Relaxed structures from a DFT study of these cases:
- an N vacancy with added 2 H near the interface of pseudomorphic Al0.25Ga0.75N on GaN(0001)
- an N vacancy near the interface of pseudomorphic Al0.25Ga0.75N on GaN(0001)

They can include metastable forms and reference structures, such as a clean host or a free molecule. Learned potentials proposed many of the starting structures, and made any amorphous part.

A periodic cell (Al20Ga140H2N159, charge +2, net moment 1 μB), relaxed in r2SCAN:
321
Lattice="12.7344 0 0 0 11.0283 0 0 0 25.7721" pbc="T T T"
N 3.18 1.831 0.678
N 6.363 1.833 0.719
N 9.546 1.831 0.675
N 12.73 1.833 0.724
N 1.586 4.586 0.726
N 4.772 4.587 0.722
N 7.952 4.587 0.72
N 11.14 4.587 0.724
N 3.18 7.345 0.722
N 6.363 7.345 0.674
N 9.546 7.346 0.721
N 12.731 7.343 0.677
N 1.59 10.1 0.721
N 4.771 10.1 0.719
N 7.956 10.101 0.718
N 11.136 10.1 0.719
Ga 1.593 0.912 1.333
Ga 4.769 0.913 1.333
Ga 7.959 0.913 1.333
Ga 11.131 0.912 1.332
Ga 3.18 3.663 1.337
Ga 6.363 3.668 1.345
Ga 9.544 3.662 1.334
Ga 12.729 3.668 1.349
Ga 1.584 6.428 1.337
Ga 4.778 6.429 1.336
Ga 7.949 6.428 1.335
Ga 11.142 6.429 1.335
Ga 3.182 9.181 1.344
Ga 6.365 9.176 1.335
Ga 9.545 9.182 1.345
Ga 12.729 9.176 1.331
N 1.59 0.903 3.297
N 4.773 0.904 3.294
N 7.955 0.905 3.292
N 11.133 0.902 3.294
N 3.179 3.661 3.303
N 6.361 3.663 3.301
N 9.542 3.661 3.296
N 12.728 3.663 3.313
N 1.588 6.419 3.304
N 4.775 6.421 3.298
N 7.952 6.421 3.295
N 11.139 6.422 3.298
N 3.182 9.173 3.3
N 6.366 9.173 3.295
N 9.545 9.176 3.301
N 12.729 9.171 3.291
Ga 3.184 1.819 3.912
Ga 6.366 1.825 3.918
Ga 9.542 1.823 3.916
Ga 12.727 1.815 3.906
Ga 1.588 4.581 3.918
Ga 4.775 4.584 3.918
Ga 7.95 4.584 3.919
Ga 11.129 4.585 3.913
Ga 3.185 7.337 3.919
Ga 6.366 7.339 3.927
Ga 9.542 7.34 3.918
Ga 12.73 7.339 3.919
Ga 1.588 10.086 3.91
Ga 4.776 10.092 3.915
Ga 7.955 10.097 3.921
Ga 11.138 10.089 3.915
N 3.187 1.81 5.879
N 6.369 1.826 5.881
N 9.541 1.819 5.877
N 12.724 1.805 5.879
N 1.583 4.57 5.908
N 4.772 4.58 5.886
N 7.946 4.58 5.883
N 11.125 4.582 5.888
N 0 7.333 5.886
N 3.185 7.331 5.888
N 6.366 7.333 5.889
N 9.543 7.335 5.881
N 1.589 10.074 5.872
N 4.777 10.083 5.876
N 7.957 10.094 5.883
N 11.14 10.078 5.878
Ga 1.592 0.879 6.465
Ga 4.791 0.888 6.488
Ga 7.953 0.899 6.51
Ga 11.119 0.883 6.484
Ga 3.197 3.645 6.473
Ga 12.705 3.642 6.451
Ga 6.361 3.659 6.516
Ga 9.526 3.652 6.493
Ga 1.592 6.427 6.488
Ga 4.778 6.418 6.513
Ga 7.957 6.414 6.513
Ga 11.135 6.429 6.496
Ga 3.187 9.173 6.504
Ga 6.37 9.171 6.508
Ga 9.543 9.17 6.511
Ga 12.731 9.17 6.511
N 1.596 0.862 8.424
N 4.795 0.883 8.446
N 11.11 0.868 8.446
N 7.954 0.904 8.473
N 3.19 3.628 8.472
N 9.512 3.65 8.457
N 12.675 3.617 8.478
N 6.345 3.662 8.489
N 1.601 6.405 8.489
N 4.777 6.416 8.48
N 7.965 6.41 8.477
N 11.143 6.436 8.46
N 0.002 9.157 8.479
N 3.19 9.169 8.471
N 6.377 9.169 8.469
N 9.545 9.169 8.477
Ga 1.594 4.552 8.896
Ga 12.72 1.704 9.009
Ga 3.191 1.762 9.013
Ga 11.05 4.617 9.033
Ga 6.367 1.82 9.104
Ga 9.541 1.816 9.1
Ga 4.766 4.587 9.114
Ga 7.936 4.58 9.117
Ga 0.003 7.328 9.114
Ga 3.203 7.345 9.108
Ga 6.382 7.339 9.098
Ga 9.544 7.342 9.114
Ga 1.596 10.067 9.104
Ga 4.793 10.082 9.097
Ga 7.96 10.098 9.108
Ga 11.135 10.07 9.108
Ga 0.169 3.711 10.889
N 3.211 1.632 10.969
N 0.018 1.805 10.995
N 11.184 4.591 11.021
N 6.372 1.84 11.066
N 9.567 1.839 11.055
N 4.73 4.627 11.082
N 7.965 4.583 11.078
N 0.044 7.318 11.079
N 9.586 7.336 11.074
N 3.226 7.401 11.067
N 6.417 7.357 11.056
N 1.594 10.102 11.066
N 4.817 10.083 11.058
N 7.979 10.116 11.068
N 11.163 10.107 11.068
H 3.395 2.592 11.235
Ga 1.568 0.895 11.717
Ga 4.849 0.855 11.722
Ga 7.977 0.925 11.712
Ga 11.145 0.928 11.708
Ga 6.348 3.673 11.715
Ga 9.577 3.663 11.713
Ga 7.989 6.424 11.719
Ga 11.172 6.418 11.727
Ga 4.839 6.507 11.717
Ga 0.006 9.19 11.723
Ga 3.208 9.233 11.711
Ga 6.407 9.185 11.717
Ga 9.566 9.187 11.705
Ga 1.649 6.565 11.811
Ga 2.983 4.41 11.899
H 12.638 3.74 12.86
N 9.554 9.205 13.647
N 1.617 0.962 13.658
N 4.741 0.961 13.66
N 7.994 0.956 13.668
N 11.12 0.957 13.663
N 3.147 3.706 13.686
N 6.357 3.692 13.651
N 9.556 3.658 13.669
N 1.557 6.506 13.749
N 4.81 6.477 13.674
N 7.932 6.463 13.673
N 11.176 6.461 13.681
N 0.001 9.173 13.676
N 3.189 9.218 13.651
N 6.372 9.172 13.672
N 12.722 3.708 13.868
Ga 12.73 1.808 14.346
Al 3.179 1.868 14.264
Ga 6.371 1.853 14.302
Al 9.553 1.854 14.289
Ga 4.798 4.626 14.326
Ga 7.954 4.609 14.299
Ga 3.21 7.399 14.338
Al 6.38 7.374 14.294
Ga 9.546 7.374 14.304
Al 12.711 7.389 14.325
Ga 1.596 10.124 14.308
Ga 4.784 10.131 14.308
Ga 7.964 10.127 14.3
Ga 11.137 10.125 14.302
Ga 11.077 4.645 14.375
Ga 1.593 4.664 14.417
N 3.179 1.866 16.155
N 6.365 1.89 16.247
N 9.551 1.855 16.175
N 7.924 4.59 16.248
N 6.366 7.368 16.178
N 12.724 7.374 16.203
N 7.989 10.108 16.247
N 11.109 10.11 16.249
N 12.732 1.886 16.275
N 1.554 4.605 16.319
N 4.802 4.596 16.259
N 11.157 4.6 16.297
N 3.187 7.41 16.272
N 9.548 7.404 16.252
N 1.623 10.112 16.252
N 4.744 10.112 16.251
Ga 1.604 0.941 16.877
Ga 4.766 0.944 16.862
Ga 7.963 0.936 16.865
Ga 11.127 0.935 16.881
Ga 3.187 3.681 16.89
Al 6.367 3.689 16.865
Ga 9.534 3.678 16.887
Al 12.72 3.69 16.897
Ga 1.581 6.475 16.903
Ga 4.786 6.457 16.882
Ga 7.951 6.451 16.869
Ga 11.138 6.463 16.898
Al 3.185 9.215 16.872
Ga 6.368 9.2 16.868
Al 9.547 9.206 16.862
Ga 12.73 9.21 16.879
N 6.363 3.688 18.747
N 9.548 9.201 18.747
N 7.988 0.95 18.813
N 11.104 0.949 18.824
N 1.625 0.952 18.821
N 4.737 0.952 18.81
N 3.182 3.648 18.828
N 9.542 3.647 18.829
N 12.727 3.686 18.77
N 1.556 6.47 18.839
N 4.806 6.464 18.824
N 7.923 6.462 18.816
N 11.171 6.467 18.836
N 3.181 9.205 18.753
N 6.364 9.164 18.815
N 12.732 9.168 18.823
Al 3.183 1.848 19.435
Al 9.544 1.847 19.433
Ga 6.364 1.856 19.427
Ga 12.731 1.852 19.439
Ga 1.583 4.604 19.44
Ga 4.781 4.603 19.436
Ga 7.946 4.603 19.435
Ga 11.139 4.603 19.442
Ga 3.184 7.375 19.439
Al 6.366 7.364 19.428
Ga 9.543 7.373 19.436
Al 12.729 7.369 19.441
Ga 1.596 10.119 19.436
Ga 4.769 10.12 19.429
Ga 7.962 10.117 19.427
Ga 11.131 10.116 19.435
N 3.181 1.843 21.316
N 9.546 1.843 21.315
N 6.364 7.358 21.311
N 12.73 7.359 21.321
N 6.363 1.881 21.378
N 12.731 1.88 21.387
N 1.556 4.582 21.388
N 4.805 4.582 21.384
N 7.921 4.582 21.384
N 11.17 4.582 21.389
N 3.182 7.397 21.387
N 9.545 7.396 21.385
N 1.622 10.097 21.385
N 4.74 10.097 21.379
N 7.988 10.096 21.378
N 11.105 10.095 21.384
Ga 1.596 0.928 21.992
Ga 4.766 0.928 21.988
Ga 7.961 0.927 21.986
Ga 11.131 0.927 21.99
Ga 3.18 3.673 21.991
Al 6.363 3.68 21.989
Ga 9.545 3.673 21.99
Al 12.73 3.68 21.992
Ga 1.582 6.443 21.991
Ga 4.78 6.442 21.989
Ga 7.947 6.442 21.989
Ga 11.144 6.443 21.991
Al 3.182 9.196 21.99
Ga 6.364 9.188 21.985
Al 9.546 9.195 21.989
Ga 12.73 9.189 21.992
N 1.623 0.939 23.945
N 4.737 0.938 23.941
N 7.989 0.938 23.939
N 11.104 0.938 23.943
N 3.179 3.635 23.944
N 9.546 3.635 23.943
N 6.362 3.675 23.878
N 12.73 3.675 23.882
N 1.554 6.452 23.944
N 4.807 6.452 23.942
N 7.92 6.452 23.941
N 11.173 6.452 23.944
N 6.363 9.149 23.938
N 12.731 9.149 23.944
N 3.18 9.19 23.879
N 9.546 9.189 23.878
Al 3.181 1.837 24.55
Ga 6.364 1.841 24.538
Al 9.546 1.836 24.548
Ga 12.73 1.841 24.541
Ga 1.584 4.591 24.542
Ga 4.775 4.592 24.54
Ga 7.95 4.592 24.539
Ga 11.142 4.591 24.541
Al 12.731 7.35 24.549
Ga 3.18 7.355 24.54
Al 6.364 7.351 24.548
Ga 9.546 7.355 24.539
Ga 1.592 10.105 24.539
Ga 4.769 10.105 24.538
Ga 7.958 10.105 24.537
Ga 11.134 10.105 24.538

A periodic cell (Al20Ga140H2N159, charge +2, net moment 1 μB), relaxed in r2SCAN:
321
Lattice="12.7344 0 0 0 11.0283 0 0 0 25.7721" pbc="T T T"
N 3.183 1.835 0.678
N 6.366 1.837 0.721
N 9.549 1.835 0.675
N 12.732 1.836 0.723
N 1.589 4.59 0.725
N 4.775 4.59 0.722
N 7.955 4.59 0.721
N 11.142 4.591 0.724
N -0.001 7.347 0.679
N 3.182 7.349 0.723
N 6.366 7.348 0.676
N 9.549 7.35 0.723
N 1.591 10.104 0.723
N 4.773 10.104 0.721
N 7.959 10.105 0.72
N 11.139 10.104 0.722
Ga 1.595 0.918 1.335
Ga 4.77 0.918 1.336
Ga 7.962 0.918 1.336
Ga 11.134 0.917 1.335
Ga 3.183 3.666 1.338
Ga 6.366 3.672 1.349
Ga 9.547 3.666 1.337
Ga 12.732 3.672 1.349
Ga 1.586 6.432 1.339
Ga 4.78 6.432 1.338
Ga 7.952 6.431 1.338
Ga 11.146 6.432 1.339
Ga 3.183 9.185 1.347
Ga 6.367 9.18 1.336
Ga 9.548 9.186 1.348
Ga 12.732 9.179 1.338
N 1.593 0.911 3.298
N 4.775 0.911 3.298
N 7.96 0.912 3.297
N 11.137 0.91 3.297
N 3.183 3.665 3.303
N 6.366 3.669 3.305
N 9.547 3.665 3.299
N 12.732 3.667 3.31
N 1.59 6.424 3.306
N 4.778 6.425 3.301
N 7.957 6.424 3.299
N 11.144 6.426 3.304
N 3.185 9.179 3.304
N 6.369 9.178 3.296
N 9.549 9.181 3.305
N 12.732 9.176 3.302
Ga 3.185 1.826 3.921
Ga 6.37 1.83 3.92
Ga 9.548 1.829 3.927
Ga 12.73 1.824 3.914
Ga 1.592 4.583 3.919
Ga 4.776 4.587 3.923
Ga 7.957 4.587 3.926
Ga 11.136 4.586 3.919
Ga 0 7.341 3.929
Ga 3.187 7.342 3.922
Ga 6.369 7.343 3.928
Ga 9.547 7.343 3.922
Ga 1.593 10.098 3.913
Ga 4.779 10.097 3.916
Ga 7.958 10.102 3.922
Ga 11.139 10.1 3.919
N 3.186 1.818 5.889
N 6.372 1.83 5.883
N 9.549 1.827 5.89
N 12.729 1.819 5.881
N 1.591 4.573 5.897
N 4.774 4.584 5.892
N 7.956 4.583 5.891
N 11.135 4.581 5.887
N 0.006 7.334 5.907
N 3.187 7.337 5.893
N 6.37 7.338 5.89
N 9.55 7.34 5.888
N 1.595 10.092 5.878
N 4.781 10.089 5.878
N 7.961 10.099 5.886
N 11.14 10.095 5.886
Ga 1.585 0.899 6.489
Ga 4.791 0.896 6.491
Ga 7.958 0.906 6.512
Ga 11.135 0.904 6.506
Ga 3.193 3.654 6.49
Ga 6.366 3.664 6.517
Ga 9.542 3.662 6.513
Ga 12.72 3.654 6.484
Ga 1.607 6.411 6.497
Ga 4.782 6.422 6.515
Ga 7.96 6.418 6.514
Ga 11.132 6.417 6.5
Ga 0 9.187 6.488
Ga 3.19 9.18 6.503
Ga 6.373 9.176 6.508
Ga 9.547 9.177 6.51
N 4.797 0.889 8.447
N 1.579 0.891 8.453
N 7.958 0.908 8.475
N 11.136 0.898 8.474
N 3.189 3.636 8.487
N 12.708 3.644 8.471
N 6.355 3.668 8.488
N 9.542 3.664 8.482
N 1.612 6.388 8.507
N 4.78 6.422 8.48
N 7.968 6.416 8.478
N 11.147 6.419 8.476
N 0.004 9.188 8.468
N 3.188 9.18 8.47
N 6.379 9.173 8.47
N 9.551 9.173 8.48
Ga 3.194 1.772 9.021
Ga 1.583 4.521 9.01
Ga 0.01 7.36 8.981
Ga 6.369 1.827 9.101
Ga 9.545 1.824 9.1
Ga 12.727 1.799 9.09
Ga 4.77 4.591 9.115
Ga 7.95 4.583 9.115
Ga 11.121 4.581 9.1
Ga 6.382 7.341 9.098
Ga 9.55 7.338 9.107
Ga 3.206 7.352 9.107
Ga 1.601 10.091 9.089
Ga 4.796 10.089 9.095
Ga 7.96 10.101 9.106
Ga 11.134 10.093 9.092
H 0.084 6.129 10.712
N 3.203 1.587 10.973
N 0.066 7.114 11.029
N 6.369 1.845 11.063
N 9.556 1.826 11.059
N 12.728 1.79 11.054
N 4.717 4.628 11.076
N 7.944 4.583 11.078
N 11.159 4.589 11.075
N 9.554 7.342 11.074
N 3.264 7.447 11.06
N 6.41 7.359 11.056
N 1.584 10.066 11.06
N 4.825 10.095 11.057
N 7.973 10.115 11.068
N 11.151 10.068 11.062
H 3.308 2.544 11.293
Ga 1.561 0.877 11.72
Ga 4.853 0.861 11.724
Ga 7.962 0.923 11.714
Ga 11.118 0.903 11.717
Ga 12.729 3.609 11.692
Ga 6.322 3.675 11.712
Ga 9.532 3.652 11.717
Ga 7.958 6.418 11.722
Ga 4.836 6.493 11.718
Ga 3.23 9.249 11.718
Ga 6.401 9.182 11.719
Ga 9.538 9.18 11.714
Ga 2.919 4.386 11.825
Ga 11.045 6.399 11.797
Ga 0 9.285 11.76
Ga 1.794 6.562 11.892
N 0.007 3.701 13.628
N 3.139 3.698 13.647
N 6.35 3.693 13.649
N 1.616 0.946 13.657
N 11.111 0.945 13.666
N 4.742 0.96 13.661
N 7.985 0.951 13.668
N 9.547 3.649 13.668
N 4.806 6.478 13.676
N 7.926 6.46 13.676
N 11.164 6.465 13.707
N 3.191 9.219 13.656
N 6.368 9.169 13.675
N 9.547 9.198 13.653
N 12.729 9.158 13.666
N 1.558 6.525 13.79
Al 9.544 1.847 14.288
Ga 12.732 1.849 14.3
Al 3.176 1.871 14.251
Ga 6.366 1.857 14.302
Ga 4.774 4.619 14.305
Ga 7.949 4.604 14.302
Ga 11.13 4.596 14.312
Al 6.373 7.37 14.298
Ga 9.528 7.37 14.328
Al 12.708 7.38 14.337
Ga 1.604 10.124 14.318
Ga 4.785 10.135 14.313
Ga 7.955 10.126 14.306
Ga 11.122 10.124 14.313
Ga 1.561 4.63 14.365
Ga 3.22 7.402 14.363
N 3.178 1.865 16.145
N 9.547 1.85 16.172
N 6.364 1.889 16.246
N 12.73 1.893 16.241
N 4.797 4.594 16.247
N 7.922 4.589 16.248
N 6.364 7.367 16.181
N 12.718 7.376 16.206
N 1.546 4.599 16.283
N 11.169 4.588 16.251
N 3.189 7.412 16.287
N 9.543 7.401 16.264
N 1.617 10.108 16.253
N 4.742 10.112 16.254
N 7.987 10.105 16.251
N 11.108 10.105 16.251
Ga 1.599 0.946 16.861
Ga 4.762 0.946 16.86
Ga 7.96 0.936 16.867
Ga 11.13 0.939 16.868
Ga 3.18 3.683 16.873
Al 6.362 3.689 16.86
Ga 9.541 3.678 16.868
Al 12.722 3.688 16.878
Ga 7.945 6.447 16.875
Ga 11.137 6.448 16.884
Ga 1.579 6.465 16.888
Ga 4.786 6.45 16.884
Al 3.185 9.216 16.88
Ga 6.365 9.198 16.872
Al 9.544 9.205 16.869
Ga 12.727 9.206 16.887
N 6.361 3.688 18.743
N 7.987 0.949 18.813
N 11.106 0.949 18.813
N 1.622 0.953 18.808
N 4.736 0.953 18.808
N 3.179 3.649 18.816
N 9.545 3.648 18.814
N 12.727 3.686 18.755
N 1.555 6.466 18.828
N 4.806 6.462 18.825
N 7.921 6.462 18.819
N 11.17 6.461 18.825
N 3.179 9.207 18.757
N 6.363 9.164 18.817
N 9.547 9.202 18.75
N 12.73 9.167 18.826
Al 3.18 1.85 19.427
Al 9.546 1.848 19.425
Ga 6.362 1.857 19.425
Ga 12.73 1.854 19.432
Ga 1.581 4.602 19.433
Ga 4.778 4.601 19.433
Ga 7.947 4.601 19.43
Ga 11.141 4.6 19.436
Ga 3.182 7.373 19.436
Al 6.364 7.363 19.431
Ga 9.545 7.37 19.434
Al 12.729 7.364 19.434
Ga 1.594 10.122 19.435
Ga 4.768 10.121 19.431
Ga 7.961 10.117 19.43
Ga 11.13 10.118 19.435
N 3.18 1.844 21.31
N 9.548 1.844 21.309
N 6.364 7.359 21.313
N 12.73 7.359 21.316
N 6.363 1.882 21.377
N 12.731 1.881 21.381
N 1.555 4.582 21.382
N 4.804 4.582 21.382
N 7.922 4.582 21.38
N 11.171 4.582 21.384
N 3.181 7.397 21.384
N 9.547 7.396 21.383
N 1.621 10.099 21.383
N 4.74 10.098 21.38
N 7.989 10.097 21.38
N 11.106 10.097 21.383
Ga 1.596 0.93 21.991
Ga 4.766 0.93 21.987
Ga 7.962 0.929 21.985
Ga 11.132 0.929 21.989
Ga 3.18 3.674 21.989
Al 6.364 3.681 21.987
Ga 9.546 3.673 21.988
Al 12.731 3.681 21.989
Ga 1.582 6.443 21.989
Ga 4.779 6.443 21.989
Ga 7.949 6.442 21.988
Ga 11.145 6.443 21.99
Al 3.181 9.198 21.989
Ga 6.364 9.189 21.988
Al 9.547 9.196 21.989
Ga 12.731 9.189 21.99
N 1.624 0.941 23.943
N 4.738 0.941 23.94
N 7.991 0.941 23.939
N 11.105 0.94 23.941
N 3.18 3.637 23.942
N 9.548 3.637 23.941
N 6.364 3.677 23.877
N 12.732 3.678 23.879
N 1.555 6.454 23.942
N 4.808 6.454 23.941
N 7.922 6.454 23.941
N 11.175 6.454 23.943
N 3.181 9.192 23.879
N 6.364 9.151 23.94
N 9.548 9.191 23.878
N 12.732 9.151 23.943
Ga 6.365 1.843 24.539
Al 9.548 1.839 24.548
Ga 12.731 1.843 24.541
Ga 1.585 4.594 24.542
Ga 4.777 4.594 24.54
Ga 7.952 4.594 24.54
Ga 11.143 4.594 24.541
Ga 3.181 7.357 24.54
Al 6.365 7.353 24.549
Ga 9.548 7.357 24.541
Ga 1.593 10.108 24.541
Ga 4.77 10.108 24.539
Ga 7.96 10.108 24.539
Ga 11.136 10.108 24.54
Al 3.182 1.839 24.55
Al 12.732 7.352 24.551

A periodic cell (Al20Ga140H2N159, charge +2, net moment 1 μB), relaxed in r2SCAN:
321
Lattice="12.7344 0 0 0 11.0283 0 0 0 25.7721" pbc="T T T"
N 3.174 1.852 0.677
N 6.356 1.853 0.722
N 9.539 1.85 0.673
N 12.725 1.853 0.721
N 1.58 4.607 0.723
N 4.766 4.604 0.721
N 7.944 4.605 0.72
N 11.134 4.604 0.719
N 3.175 7.367 0.722
N 6.356 7.364 0.673
N 9.538 7.366 0.715
N 12.724 7.365 0.675
N 1.584 10.125 0.717
N 4.765 10.124 0.719
N 7.949 10.121 0.717
N 11.129 10.123 0.715
Ga 1.587 0.938 1.338
Ga 4.759 0.937 1.34
Ga 7.952 0.934 1.334
Ga 11.126 0.937 1.332
Ga 3.173 3.683 1.34
Ga 9.538 3.682 1.334
Ga 12.723 3.689 1.348
Ga 1.576 6.45 1.334
Ga 4.772 6.445 1.334
Ga 7.941 6.448 1.333
Ga 11.133 6.447 1.328
Ga 3.174 9.207 1.34
Ga 6.356 9.197 1.334
Ga 9.538 9.203 1.341
Ga 12.723 9.203 1.326
Ga 6.354 3.689 1.352
N 1.582 0.942 3.303
N 4.754 0.942 3.305
N 7.942 0.935 3.295
N 11.125 0.942 3.294
N 3.165 3.693 3.307
N 6.346 3.693 3.312
N 9.532 3.691 3.296
N 12.721 3.693 3.309
N 4.766 6.443 3.297
N 7.938 6.448 3.294
N 11.122 6.447 3.289
N 1.575 6.457 3.303
N 3.171 9.215 3.296
N 6.35 9.204 3.297
N 9.532 9.206 3.296
N 12.719 9.216 3.286
Ga 3.168 1.861 3.94
Ga 6.352 1.853 3.925
Ga 9.53 1.855 3.921
Ga 12.719 1.853 3.923
Ga 1.576 4.615 3.92
Ga 4.754 4.609 3.937
Ga 7.941 4.611 3.922
Ga 11.124 4.608 3.917
Ga 3.183 7.379 3.897
Ga 6.352 7.368 3.925
Ga 9.528 7.368 3.911
Ga 12.704 7.381 3.894
Ga 1.579 10.13 3.914
Ga 4.763 10.13 3.922
Ga 7.941 10.126 3.919
Ga 11.121 10.13 3.908
N 3.161 1.875 5.917
N 6.348 1.855 5.89
N 9.524 1.857 5.882
N 12.718 1.858 5.894
N 1.567 4.646 5.905
N 4.738 4.606 5.916
N 7.934 4.609 5.886
N 11.125 4.605 5.886
N 3.189 7.391 5.861
N 6.347 7.368 5.888
N 9.523 7.368 5.873
N 12.688 7.397 5.857
N 1.58 10.132 5.882
N 4.76 10.136 5.888
N 7.937 10.126 5.883
N 11.111 10.135 5.869
Ga 1.57 6.52 6.385
Ga 1.574 0.936 6.513
Ga 4.761 0.941 6.512
Ga 7.938 0.932 6.511
Ga 11.111 0.939 6.492
Ga 3.134 3.712 6.548
Ga 6.345 3.689 6.516
Ga 9.525 3.69 6.506
Ga 12.722 3.698 6.506
Ga 4.76 6.45 6.509
Ga 7.938 6.446 6.504
Ga 11.108 6.446 6.478
Ga 3.174 9.22 6.508
Ga 6.349 9.208 6.509
Ga 9.526 9.204 6.501
Ga 12.705 9.238 6.48
H 1.569 5.642 8.445
N 11.105 6.429 8.442
N 1.564 6.653 8.386
N 12.701 9.245 8.442
N 1.577 0.923 8.487
N 4.771 0.922 8.482
N 7.937 0.925 8.474
N 11.087 0.914 8.456
N 12.688 3.641 8.483
N 6.338 3.68 8.483
N 9.524 3.684 8.47
N 4.76 6.433 8.479
N 7.938 6.434 8.467
N 3.175 9.209 8.483
N 6.35 9.197 8.473
N 9.523 9.188 8.468
N 3.117 3.689 8.564
Ga 12.631 7.424 9.009
Ga 3.196 1.796 9.114
Ga 6.36 1.844 9.115
Ga 9.516 1.85 9.103
Ga 12.669 1.761 9.087
Ga 4.763 4.603 9.123
Ga 7.938 4.603 9.103
Ga 11.106 4.601 9.092
Ga 3.217 7.388 9.11
Ga 6.364 7.363 9.094
Ga 9.517 7.354 9.096
Ga 1.575 10.11 9.105
Ga 4.772 10.115 9.115
Ga 7.939 10.117 9.106
Ga 11.096 10.12 9.095
Ga 1.496 4.057 9.549
N 12.57 7.47 10.962
N 6.362 1.829 11.076
N 9.537 1.849 11.06
N 12.719 1.795 11.06
N 3.172 1.87 11.084
N 4.847 4.602 11.079
N 7.976 4.606 11.065
N 11.134 4.606 11.056
N 3.219 7.321 11.069
N 6.405 7.375 11.051
N 9.549 7.353 11.057
N 1.586 10.107 11.068
N 4.756 10.104 11.076
N 7.949 10.116 11.065
N 11.109 10.132 11.055
H 0.756 7.13 11.213
Ga 1.595 0.913 11.731
Ga 4.786 0.903 11.732
Ga 7.957 0.914 11.718
Ga 11.095 0.913 11.724
Ga 12.636 3.608 11.697
Ga 6.425 3.657 11.718
Ga 9.536 3.67 11.718
Ga 4.888 6.446 11.721
Ga 7.974 6.439 11.716
Ga 11.103 6.427 11.722
Ga 3.167 9.178 11.723
Ga 6.369 9.203 11.718
Ga 9.532 9.19 11.7
Ga 12.697 9.276 11.72
Ga 3.356 3.64 11.824
Ga 2.188 5.945 11.92
N 0.033 3.668 13.611
N 9.557 9.184 13.642
N 1.633 0.924 13.677
N 4.755 0.923 13.679
N 7.999 0.933 13.672
N 11.117 0.931 13.672
N 3.223 3.608 13.742
N 9.57 3.636 13.668
N 6.39 3.667 13.657
N 1.602 6.404 13.685
N 4.827 6.443 13.675
N 7.944 6.446 13.67
N 11.192 6.444 13.657
N 0.007 9.145 13.657
N 6.376 9.148 13.671
N 3.189 9.177 13.656
Ga 0.008 1.815 14.301
Al 3.2 1.795 14.32
Ga 6.381 1.829 14.311
Al 9.556 1.833 14.29
Ga 4.824 4.595 14.34
Ga 7.979 4.593 14.308
Ga 11.155 4.593 14.296
Al 0.018 7.341 14.26
Ga 3.225 7.363 14.338
Al 6.393 7.353 14.295
Ga 9.562 7.352 14.301
Ga 1.597 10.094 14.309
Ga 4.79 10.097 14.308
Ga 7.968 10.106 14.301
Ga 11.142 10.099 14.304
Ga 1.606 4.546 14.361
N 0.021 7.341 16.149
N 3.192 1.822 16.194
N 9.559 1.834 16.174
N 0.008 1.87 16.242
N 11.192 4.569 16.236
N 6.38 7.347 16.177
N 9.566 7.382 16.244
N 1.63 10.083 16.25
N 7.999 10.086 16.247
N 11.122 10.084 16.245
N 6.375 1.868 16.255
N 1.571 4.559 16.276
N 4.822 4.574 16.27
N 7.942 4.573 16.251
N 3.197 7.38 16.264
N 4.753 10.083 16.252
Ga 1.602 0.913 16.875
Ga 4.783 0.911 16.877
Ga 7.975 0.917 16.867
Ga 11.142 0.916 16.864
Al 0.003 3.663 16.875
Ga 3.203 3.653 16.884
Al 6.385 3.668 16.871
Ga 9.563 3.663 16.864
Ga 1.593 6.431 16.873
Ga 4.801 6.434 16.883
Ga 7.967 6.432 16.868
Ga 11.165 6.432 16.857
Ga 0.008 9.171 16.861
Al 3.192 9.189 16.869
Ga 6.378 9.178 16.869
Al 9.559 9.185 16.858
N 3.188 9.188 18.749
N 9.556 9.188 18.741
N 1.627 0.935 18.817
N 4.749 0.934 18.82
N 7.998 0.936 18.813
N 11.115 0.935 18.81
N 3.191 3.635 18.823
N 9.559 3.637 18.81
N 0.003 3.672 18.751
N 6.375 3.673 18.751
N 1.564 6.449 18.814
N 11.184 6.449 18.804
N 4.815 6.451 18.823
N 7.933 6.451 18.813
N 0.004 9.147 18.808
N 6.373 9.15 18.815
Ga 0.002 1.841 19.432
Al 3.188 1.833 19.429
Ga 6.374 1.842 19.431
Al 9.556 1.837 19.422
Ga 1.59 4.589 19.431
Ga 4.79 4.589 19.434
Ga 7.961 4.591 19.428
Ga 11.153 4.592 19.428
Al 0.004 7.35 19.425
Ga 3.188 7.358 19.432
Al 6.375 7.352 19.428
Ga 9.558 7.358 19.423
Ga 1.6 10.102 19.429
Ga 4.775 10.103 19.431
Ga 7.971 10.105 19.426
Ga 11.141 10.103 19.423
N 3.183 1.84 21.311
N 9.551 1.841 21.306
N 0 7.354 21.307
N 6.369 7.355 21.31
N 0 1.879 21.38
N 6.368 1.879 21.38
N 1.559 4.579 21.38
N 4.809 4.579 21.382
N 7.927 4.579 21.378
N 11.175 4.58 21.377
N 3.183 7.393 21.38
N 9.553 7.393 21.374
N 1.624 10.092 21.378
N 4.742 10.092 21.381
N 7.992 10.093 21.376
N 11.11 10.093 21.374
Ga 1.598 0.926 21.986
Ga 4.769 0.926 21.987
Ga 7.966 0.926 21.984
Ga 11.135 0.926 21.984
Al -0.001 3.68 21.986
Ga 3.183 3.671 21.987
Al 6.368 3.679 21.986
Ga 9.55 3.671 21.984
Ga 1.584 6.44 21.986
Ga 4.782 6.44 21.986
Ga 7.953 6.44 21.984
Ga 11.149 6.441 21.985
Al 3.183 9.193 21.987
Ga 6.368 9.186 21.985
Al 9.55 9.193 21.982
Ga 12.733 9.185 21.984
N 1.622 0.948 23.939
N 4.735 0.948 23.939
N 7.988 0.947 23.938
N 11.102 0.947 23.937
N 3.178 3.644 23.94
N 9.545 3.644 23.938
N 6.362 3.683 23.876
N 12.73 3.684 23.876
N 1.552 6.461 23.94
N 4.805 6.46 23.94
N 7.919 6.46 23.937
N 11.172 6.46 23.938
N 3.179 9.198 23.877
N 6.362 9.158 23.938
N 9.545 9.198 23.872
N 12.729 9.158 23.938
Al 3.178 1.847 24.549
Al 9.544 1.846 24.546
Ga 6.361 1.851 24.539
Ga 12.729 1.85 24.538
Ga 1.583 4.601 24.539
Ga 4.774 4.6 24.538
Ga 7.949 4.6 24.538
Ga 11.14 4.6 24.536
Ga 3.179 7.364 24.538
Al 6.362 7.36 24.546
Ga 9.544 7.364 24.534
Al 12.728 7.361 24.546
Ga 1.59 10.117 24.535
Ga 4.767 10.117 24.537
Ga 7.957 10.115 24.535
Ga 11.132 10.116 24.534
